When half-Heusler IrMnSb (+1.2% [001] uniaxial strain) is calculated with TPSS, the mean density of states in a window of roughly ±0.2 eV centred on E_F is 0.493 states/eV per atom, the ⟨v_F⟩ is 4.212 10⁵ m/s, the spin polarization near E_F is 44.07 % and the maximum local spin moment is 3.274 μ_B. We ran DFT (r2SCAN) on tetragonal SiTi (space group I-4m2, no. 119) and found that its mean density of states in a window of roughly ±0.2 eV centred on E_F is 0.355 states/eV per atom and its ⟨v_F⟩ is 4.185 10⁵ m/s.